Compound; Symmetry; Case; Functional; DOS within ~0.4 eV of EF [states/eV per atom]
GeSnY2; C2/m; superlattice period 2 + 2; HISS; 0.399